Crystal; Symmetry; Theory; Result; experiment
ScBN2; P-6m2; LDA; lowest optical phonon at the zone centre (negative if imaginary) -466.0 cm⁻¹; -
rutile manganous fluoride; P42/mnm, no. 136; revPBE; largest spin moment on one atom 4.440 μB; ordered moment 5 μB (rutile, for Mn)